First-principles data

formula, system, theory, ⁶⁷Zn quadrupolar coupling constant CQ [MHz], spin-up minus spin-down electron count in the atom's Voronoi cell [electrons]
wurtzite ZnO, "lead substituting for zinc, charge +1, spin 1/2, about C3v symmetry, nucleus: Zn with 4 O at 1.95 to 2.00 Å, 3.32 Å from the atom with the most spin, mean of 3 alike", DD-PBE0 on HSE06 geometries, 10.3, 0.001
monoclinic Ga2O3, "zinc substituting for gallium adjacent to germanium substituting for gallium, charge +1, spin 1/2, on the Ga site with 4 O at a mean 1.84 Å and the Ga site with 4 O at a mean 1.84 Å, about C1 symmetry, nucleus: Zn with 4 O at 1.87 to 2.01 Å, part of the defect, 2.01 Å from the atom with the most spin", DD-PBE0 on HSE06 geometries, -26.8, 0.003